{"formula": "TiAu₂ intermetallic", "sg": "I4/mmm", "case": "biaxial ε∥ = +2.4%, (100) plane", "xc": "mBEEF", "magnetic moment [Bohr magnetons per atom]": 0.20}
{"formula": "Mg₂Cd₃S₄Se", "sg": "R3m", "case": "biaxial ε∥ = -1.5%, (101̄0) plane", "xc": "PBEsol", "strain energy per atom [meV per atom]": 2.688, "⟨σ∥⟩ (tension positive) [GPa]": -1.164}
{"formula": "Ca2CN2O", "sg": "R-3m", "xc": "r2SCAN", "effective mass of electrons [mₑ]": 0.79}
{"formula": "In₂AlN₃ (indium aluminum nitride)", "sg": "P3m1", "case": "at a pressure of 5 GPa", "xc": "r2SCAN", "calculated min. direct gap [eV]": 0.773}
{"formula": "NaTlBa₂Br₆ (sodium thallium barium bromide)", "sg": "R3", "xc": "PBEsol", "static dielectric constant κ": 7.7}
{"formula": "Sc2MnNiAu8", "sg": "I4/mmm", "xc": "v2-sregTM", "magnetic moment [Bohr magnetons per atom]": 0.34}
{"formula": "MgCd₂Zn₃S₆ (magnesium cadmium zinc sulfide)", "sg": "Cm", "xc": "HSE06", "calculated min. direct gap [eV]": 2.791}
{"formula": "B4 magnesium selenide", "case": "biaxial ε∥ = -1%, (0001) plane", "expt.": "unstrained MgSe (phase not stated): refractive index 2.44 (at 589 nm); unstrained MgSe (rock-salt, Fm-3m): electronic permittivity 5.95", "xc": "r2SCAN+D3(BJ)-ATM", "lowest Γ-point phonon frequency excluding acoustic modes (imaginary reported as negative) [cm^-1]": 57.04, "relative permittivity εr (electronic contribution, averaged over directions)": 4.244, "long-wavelength refractive index n∞ averaged over polarisation directions": 2.060, "linear birefringence (e-ray index minus o-ray index)": 0.024}
{"formula": "aluminum phosphide", "sg": "P4₂/mnm", "case": "biaxial ε∥ = +1.5%, (100) plane", "xc": "r2SCAN", "remark": "without LO-TO splitting", "highest optical phonon frequency at Γ [cm^-1]": 454}
{"formula": "ScAlN₂ (scandium aluminum nitride)", "sg": "Pmmn", "case": "+1.5% [100] uniaxial strain", "xc": "DD-RSH-CAM", "calculated band gap [eV]": 2.32}
{"formula": "TiMnAu₄ intermetallic", "sg": "C2/m", "xc": "HSE06", "magnetic moment [Bohr magnetons per atom]": 0.79}
{"formula": "cesium niobate", "sg": "R3m", "xc": "LDA", "remark": "doubtful", "mh* (harmonic average over directions) [mₑ]": 1.490}